DFT results

Calculations on the etch step (*O)3SiCl + HF(g) + H2O(g) → (*O)2SiClF + *OH + H2O(g) (HF breaking the Si-O back bond, with H2O as the proton's relay) on α-cristobalite SiO2(101) slab terminated by 4.9 single Si–OH groups per nm² of surface (computational cell spanning 1.63 nm² in the surface plane) with HSE06-D3(BJ)//r2SCAN+rVV10 with a ωB97M-V cluster correction (remark: not checked against measurements) yield a co-adsorption energy of both molecules before reaction (negative if bound) of -1.26 eV, a reaction energy (from the separated reactants to the separated products) of 0.28 eV and a reaction energy (from the separated reactants to the adsorbed products, before desorption) of -0.18 eV.